Simulation summary

HISS run on hexagonal Cu₄Si₂Ti₃ in P-62m finished: N(E) within ~0.2 eV of EF = 0.321 states/eV per atom